Simulation summary

compound  symmetry  case  theory  E(ε) − E(0) [meV per atom]  uniaxial stress (+ tensile, − compressive) [GPa]
TaW$_3$  Ama2  under uniaxial strain of +0.75% in the [001] direction  EAM (force field)  0.780  1.965